Computed values

Task: estimate the r2SCAN result for Y3Sc2AlN6 (yttrium scandium aluminum nitride) in P3m1.
Answer: calculated E_g^dir 1.381 eV